Computed values

Compound; Theory; Remark; Energy of the segregated solute minus that at its most stable site in bulk Al [eV]
diffusion of Cu along the Σ11 (113)[1-10] symmetric tilt GB in fcc Al; r²SCAN; this method missed its lab check; -0.05